Calculated properties

At the r2SCAN level, LuYInSbO7 [Imma, #74] shows a K0 of 181 GPa.